First-principles data

MgCdO2 in R-3m, No. 166
functional: WC
calculated bandgap energy: 1.40 eV

Mg2STe in P3m1, No. 156, uniaxially strained by -3% along [0001], zero transverse strain
functional: DFT-PBEsol
calculated bandgap energy: 1.57 eV

Zr3GeO8 in P-43m, on the lattice of Zr3SnO8
functional: evGW0@r²SCAN
calculated bandgap energy: 5.76 eV

4H-zinc sulfide
functional: DFT-HSE06
calculated bandgap energy: 3.44 eV
lab value: band gap = 3.85 eV (4H)

TiZnIn2 in P4/mmm, on the lattice of ScZnIn2
functional: rMS-RPBEl
calculated bandgap energy: 0.00 eV

GaSF in R3m, at 2 GPa
functional: HSE06+D3
calculated bandgap energy: 4.71 eV

MoSeTe in P-3m1
functional: HISS
calculated bandgap energy: 0.00 eV

ZrSeTe in C2/m, -1.6% uniaxial strain along [100]
functional: BEEF-vdW
calculated bandgap energy: 0.00 eV